At the r2SCAN level, HfZrMoPt (P4mm) shows a per-atom electron population of the occupied Hf(5d) states of 2.9, a barycentre of the filled part of the Hf 5d band referenced to the Fermi energy of -2.39 eV, a per-atom electron population of the occupied Zr(4d) states of 3.0, a barycentre of the filled part of the Zr 4d band referenced to the Fermi energy of -2.23 eV, a per-atom electron population of the occupied Mo(4d) states of 5.4 and a barycentre of the filled part of the Mo 4d band referenced to the Fermi energy of -1.56 eV. According to r2SCAN+U, cryolite-type VNa₃F₆ has a per-atom electron population of the occupied V(3d) states of 2.9, an occupied V 3d band centre relative to the VBM of -2.40 eV, a per-atom electron population of the occupied F(2p) states of 5.7 and an occupied F 2p band centre relative to the VBM of -4.62 eV. According to r2SCAN, K₇TaS₆O₂₄ (No. 148) has a per-atom electron population of the occupied K(3p) states of 6.0, an occupied K 3p band centre relative to the VBM of -10.73 eV, a per-atom electron population of the occupied Ta(5d) states of 2.4, an occupied Ta 5d band centre relative to the VBM of -4.96 eV, a per-atom electron population of the occupied S(3p) states of 1.2 and an occupied S 3p band centre relative to the VBM of -5.73 eV. At the r2SCAN+U level, CsNpSbO6 (Imma) shows a per-atom electron population of the occupied Cs(5p) states of 6.0, an occupied Cs 5p band centre relative to the VBM of -6.40 eV, a per-atom electron population of the occupied Np(6d) states of 1.7, an occupied Np 6d band centre relative to the VBM of -3.36 eV, a per-atom electron population of the occupied Np(5f) states of 3.5 and an occupied Np 5f band centre relative to the VBM of -1.58 eV. According to r2SCAN+U+rVV10, RbCuCoBr5 (C2/c) has a per-atom electron population of the occupied Rb(4p) states of 6.0, an occupied Rb 4p band centre relative to the VBM of -9.29 eV, a per-atom electron population of the occupied Cu(3d) states of 9.5, an occupied Cu 3d band centre relative to the VBM of -2.08 eV, a per-atom electron population of the occupied Co(3d) states of 7.3 and an occupied Co 3d band centre relative to the VBM of -3.33 eV. At the r2SCAN level, Ag₇Sr₂ (No. 166) shows a per-atom electron population of the occupied Ag(4d) states of 9.9 and a barycentre of the filled part of the Ag 4d band referenced to the Fermi energy of -4.96 eV. According to r2SCAN, AlMn (No. 51) has a per-atom electron population of the occupied Mn(3d) states of 5.8, a barycentre of the filled part of the Mn 3d band referenced to the Fermi energy of -2.68 eV, a per-atom electron population of the occupied Al(3p) states of 2.5 and a barycentre of the filled part of the Al 3p band referenced to the Fermi energy of -3.85 eV. According to r2SCAN, Y5SiS5 (C2/m) has a per-atom electron population of the occupied Y(4d) states of 1.9, a per-atom electron population of the occupied Si(3p) states of 3.3, a barycentre of the filled part of the Si 3p band referenced to the Fermi energy of -1.93 eV, a per-atom electron population of the occupied S(3p) states of 4.7 and a barycentre of the filled part of the S 3p band referenced to the Fermi energy of -4.27 eV.